Task: estimate the r2SCAN + spin-orbit coupling result for PdPS [No. 60].
Answer: spin-orbit-induced spin splitting in the valence band 0.00 meV, coefficient α of the SOC-induced valence-band spin splitting 0.00 eV Å, conduction-band spin splitting Δ$_{c}$ 0.00 meV and spin-splitting coefficient α$_{CB}$ 0.00 eV Å